DFT results

At the r2SCAN+rVV10//rev-vdW-DF2 level, the reaction Ni(CH2CHCH2)(Cp)* → Ni(Cp)* + CH2CHCH2* on Al/Ni-terminated NiAl(110) precovered with 2.1 CH2CHCH2 per nm² (0.94 nm² cell) (remark: the same calculation in rev-vdW-DF2 missed its lab check on clean surfaces' barriers; DFT didn't follow the whole path; the clean surface's value is doubtful) shows an energy of the transition state less that on the clean surface, both relative to the gas of -0.30 eV.

According to DFT (r2SCAN), an O atom (bonded to 2 In and 1 Zn; 2.80 Å from the defect) at an O vacancy holding two H (charge +2; as one H on metal and a hydroxyl; the missing O was bonded to 2 In and 1 Ga; nearest metals Ga at 1.8 Å, In at 2.2 Å, In at 2.4 Å, Ga at 3.4 Å and Zn at 3.5 Å) in amorphous In-Ga-Zn-O (In:Ga:Zn = 3:1:2) (remark: such values missed their lab check; a learned potential made the glass) has a quadrupole coupling C_Q of ¹⁷O of 5.14 MHz and a field-gradient asymmetry η of 0.74.

At the HISS level, N on O's site in amorphous In-Zn oxide (In:Zn = 2:1) (at an O site originally bonded to Zn at 1.94 Å, Zn at 2.03 Å, In at 2.19 Å, In at 2.20 Å) (remark: a learned potential made the glass; not checked against measurements, and a related check on crystals missed; one site in one model) shows a transition level below conduction band (+1/-1) of 0.97 eV and a transition level above valence band (+1/-1) of 1.81 eV.

According to PBE0-D3(BJ)//ωB97X-D3(BJ), the gas-phase dissociative electron attachment e⁻ + ZnMe(NHMe) → ZnMe + NHMe⁻ (remark: not checked against measurements) has a thermochemical threshold energy at 0 K of 2.82 eV.

At the PBEsol (partly with r2SCAN force constants) + T-matrix and Boltzmann transport level, calcium at the silicon position in zinc-blende GeSi (ordered model, charge -2, Ca relaxed off the site, no free-carrier scattering, 1e20 defects/cm³) (remark: the same calculation in r2SCAN missed its lab check on dopants that give free carriers; from a small supercell, whose images affect the defect strongly; the real, disordered material conducts heat much less well; rough, as an atom is too loosely held to be harmonic) shows a mean phonon-defect scattering rate (0.5 THz) of 0.11 ns⁻¹, a mean phonon-defect scattering rate (1 THz) of 2.6 ns⁻¹, a mean phonon-defect scattering rate (1.5 THz) of 220 ns⁻¹, a mean phonon-defect scattering rate (2 THz) of 140 ns⁻¹, a mean phonon-defect scattering rate (3 THz) of 110 ns⁻¹ and a mean phonon-defect scattering rate (4 THz) of 97 ns⁻¹.

According to PBEsol + Landauer transport, the fcc Rh(111) / 4 atomic planes of CsCl-type RuAl(110) / fcc Rh(111) junction (listed from the bottom up, matched at 10:5:10 surface cells, strained by up to 3.2%, close-packed rows parallel, the two leads aligned) (remark: the same calculation in r2SCAN missed its lab check on sharp joins of pure metals; an idealized interface) has a specific resistance of 1.69 fΩ m², a mean electron reflection probability of 78.7 % and a Landauer conductance per area of 0.4662 ×10¹⁵ S/m².

According to DFT (r2SCAN), H interstitial in low-density amorphous InGaZnO4 (4.75 g/cm³) (168-atom sample no. 8, Fermi level at the conduction band minimum, against ½H2) (remark: a learned potential made the glass; not checked against measurements) has a formation energy at the most stable site (charge +1) of -1.44 eV and a formation energy at the most stable site (charge -1, counting only the hydride at -1) of 0.35 eV.

According to BEEF-vdW on rev-vdW-DF2 geometries, an ordered monolayer of the thiol C10H5F17S (R-SH → RS* + H*, R = 1H,1H,2H,2H-perfluorodecyl, H* on a surface anion) on bare m-HfO2(001) surface (1.9 molecules per nm², 1 per cell) (remark: not checked against measurements) has a reaction energy per molecule (from the uncoated surface and the gas, negative if favourable) of -2.03 eV.

At the r2SCAN+rVV10//rev-vdW-DF2 level, Si2H6 adsorbed on Ni/Si-terminated NiSi(111) precovered with 2.6 Si per nm² (1.16 nm² cell) (remark: the same calculation in rev-vdW-DF2 missed its lab check on clean surfaces; an adsorbed state may be short-lived; it binds differently on the clean surface) shows a change in adsorption energy from the clean surface (positive if weaker) of 0.23 eV.

At the r2SCAN+rVV10 level, SiH3 on Ru(0001) with one hcp-hollow O per four surface Ru atoms in a (2×2) arrangement (coverage 0.99 per nm², intact) (remark: at best metastable, as a reacted form is lower in r2SCAN+rVV10) shows a net Bader charge on the adsorbate of 0.22 e, a work function change on adsorption of -0.11 eV and a magnitude of the adsorbate's Hirshfeld spin moment of 0.00 μB.

According to r2SCAN ΔSCF on r2SCAN+rVV10 geometries, a C atom (in C6H18N3Ti; bonded to 3 H and N; C-N 1.46 Å; one of 5 alike) of the adsorbed product of the step Ti(NMe2)4 → Ti(NMe2)3* + NMe2* on adsorbate-free Mo(110) (coverage 0.89 per nm²) (remark: not checked against measurements; the product may have lower forms) has a core-level C 1s binding-energy shift (relative to C bonded to 3 H and N in gaseous Ti(NMe2)4, after adding the adsorbate-free surface's work function) of -0.56 eV, an initial-state part of the C 1s shift (relative to C bonded to 3 H and N in gaseous Ti(NMe2)4, after adding the adsorbate-free surface's work function) of 1.68 eV and a final-state (screening) part of the C 1s shift (relative to C bonded to 3 H and N in gaseous Ti(NMe2)4, after adding the adsorbate-free surface's work function) of -2.24 eV.

At the DFT (PBEsol) level, the band of the C-C stretch of CH bonded to two C and Hf (mixed with the skeletal bend at Hf bonded to five C, N and two O; the lower in wavenumber of 2 such; one mode per cell) at the reacting site after the step O-H* + O-Hf(C5H5)(NMe2)2* → (O)2Hf(C5H5)(NMe2)* + HNMe2 (earlier: HfCp(NMe2)3 binds at O-H and loses NMe2 as HNMe2) on SiO2 (amorphous, surface OH: 4.1 nm⁻²) (1.5 nm² cell) (remark: not checked against measurements; one small patch, and a learned potential made the glass; the product may have lower forms) shows an infrared intensity (per cell, field normal to the surface) of 5.9 km/mol.

At the rev-vdW-DF2 level, SiH2Cl2/CoSi2(110) with mixed Co/Si termination (remark: some starts fell apart, so it may be short-lived) shows a zero-point energy change on adsorption of 0.01 eV, a net Bader charge on the adsorbate of -0.01 e, a work function change on adsorption (one adsorbate per 1.21 nm²) of -0.18 eV and a highest harmonic wavenumber of the adsorbate of 2229 cm-1.

According to r2SCAN + spin-orbit coupling + Boltzmann transport with a constant mean free path, Cs5Hg19 (space group I4/m) (r2SCAN structure) (remark: not checked against measurements) has a transverse orbital magnetoresistance Δρ/ρ (averaged over three axes, with field times mean free path at 100 T nm) of 5.0 %, a transverse orbital magnetoresistance Δρ/ρ (averaged over three axes, with field times mean free path at 1000 T nm) of 87 %, a longitudinal orbital magnetoresistance Δρ/ρ (averaged over three axes, with field times mean free path at 100 T nm) of 2.0 % and a longitudinal orbital magnetoresistance Δρ/ρ (averaged over three axes, with field times mean free path at 1000 T nm) of 27 %.

At the DFT (r2SCAN) level, a Zn atom (neighbours O at 1.92, 1.96, 1.97 and 2.10 Å; nearest metal Ga at 2.89 Å; 4.57 Å from the defect) at an O vacancy (charge +1; the missing O was bonded to 1 In and 2 Ga; nearest metals Ga at 1.7 Å, In at 2.7 Å, Ga at 2.9 Å, Ga at 3.0 Å and Zn at 3.1 Å) in amorphous In-Ga-Zn-O (In:Ga:Zn = 1:2:1) (remark: not checked against measurements; a learned potential made the glass; the isotropic part lacks core polarization; this form is never the stable one in HSE06) shows an isotropic ⁶⁷Zn hyperfine coupling of 11.2 MHz, a principal ⁶⁷Zn hyperfine value (smallest in size) of 10.3 MHz, a principal ⁶⁷Zn hyperfine value (middle in size) of 10.7 MHz and a principal ⁶⁷Zn hyperfine value (largest in size) of 12.5 MHz.

According to PBEsol ΔSCF on r2SCAN+rVV10 geometries, a surface O atom (bonded to 3 Al, and to Hf of the adsorbate; 1.7 Å below the adsorbate-free surface's top heavy atom) beside intact adsorbed HfBr4 on a-Al2O3 functionalized with OH at 7.2 groups/nm² (coverage 0.90 per nm²) (remark: its lab check passed, but had no case like this; one small patch, and a learned potential made the glass; the surface is metastable, as it has a lower form; a bond of the surface opens) has a core-level O 1s binding energy (from the vacuum level of the adsorbate-free surface, calibrated to one measured line) of 535.99 eV and a core-level O 1s binding-energy shift (relative to the substrate's own line) of -0.05 eV.

At the r2SCAN+rVV10 level, HNMe2 adsorbed on fluorinated anatase TiO2(101), with 5.2 terminal F and 5.2 bridging F per nm² (coverage 0.86 per nm², intact) shows a shortest bond from adsorbate N to surface Ti of 2.27 Å, a largest change in C-N bond length on adsorption of 0.028 Å and a largest change in C-H bond length on adsorption of -0.012 Å.

According to DFT (r2SCAN), CrB-type ScSi (space group Cmcm) (remark: not checked against measurements) has a Fermi surface area summed over both spins of 20.4 Å⁻², a mean Fermi velocity of 4.92 ×10⁵ m/s and a density of states at the Fermi level of 0.488 states/(eV atom).

At the DFT (LDA) level, Mg-doped wurtzite ZnO with Mg on 16.7% of cation sites ((0001) film at 0% biaxial strain, one quasi-random Zn40Mg8O48 cell, single domain) (remark: the same calculation in r2SCAN+rVV10 missed its lab check) shows a piezoelectric constant d33,f of a clamped film (along its normal) of 6.14 pm/V.

At the optB88-vdW//rev-vdW-DF2 level, CCCCC* → CCC* + C2* on Si-terminated C54-TiSi2(111) (remark: the same calculation in rev-vdW-DF2 missed its lab check; the surface itself rearranges; a much lower path may exist) shows an activation barrier from the adsorbed reactant of 1.33 eV.

According to RPBE//rev-vdW-DF2, the reaction Ti(N(CH3)2)2Cl2* → Ti(N(CH3)2)Cl2* + N(CH3)2* on N/Ti-terminated TiN(100) has an activation barrier from the adsorbed reactant of 1.51 eV and an energy of the transition state relative to the gas-phase reactant of 0.86 eV.

According to DFT (LDA), Er-doped polar orthorhombic Hf0.5Zr0.5O2 (Pca2₁) with Er on 6.25% of cation sites and charge-compensating vacancies on 1.56% of O sites (stress-free, one quasi-random Hf15Zr15Er2O63 cell, uniform polarization reversal with the polar and spacer layers swapping roles) (remark: not checked against measurements) has a switching barrier of 43.1 meV per formula unit, an energy of the reversed state relative to the start, with the dopants left in place of 17.2 meV per formula unit and a spontaneous polarization (half the charge switched along c) of 51.4 μC/cm².

At the transition-state theory on r2SCAN+rVV10 level, (cyclopentadienyl)tris(dimethylamido)hafnium adsorbed on a full inhibitor layer of benzenethiol (bound by PhSH → C6H5* + S* + ½ H2; 2.0 per nm²) on clean tungsten (110) surface (1.48 nm² cell) (remark: not checked against measurements; with estimated vibrations) shows a Arrhenius activation energy of molecular desorption (250 °C) of 0.93 eV, a log10 of the prefactor of molecular desorption in s⁻¹ (250 °C) of 19.1, a log10 of the rate constant of molecular desorption in s⁻¹ (150 °C) of 8.0, a log10 of the rate constant of molecular desorption in s⁻¹ (250 °C) of 10.1 and a log10 of the rate constant of molecular desorption in s⁻¹ (350 °C) of 11.6.

According to HSE06 (partly with r2SCAN force constants) + T-matrix and Boltzmann transport, hafnium at the carbon position in 3C-SiC (charge +2, Hf relaxed off the site, like an interstitial beside a vacancy, no free-carrier scattering, 1e20 defects/cm³) (remark: the same calculation in r2SCAN missed its lab check on dopants that give free carriers; the defect's scattering is probably a little low; from a small supercell, whose images affect the defect strongly) has a mean phonon-defect scattering rate (2 THz) of 4.6 ns⁻¹, a mean phonon-defect scattering rate (3 THz) of 67 ns⁻¹, a mean phonon-defect scattering rate (4 THz) of 800 ns⁻¹, a mean phonon-defect scattering rate (6 THz) of 330 ns⁻¹, a mean phonon-defect scattering rate (8 THz) of 230 ns⁻¹ and a mean phonon-defect scattering rate (12 THz) of 220 ns⁻¹.